Simulation summary

tetragonal BeCaN4Si2 (space group I-4) was studied in GGA-PBEsol, where its enthalpy of formation equals -1.1 eV atom⁻¹.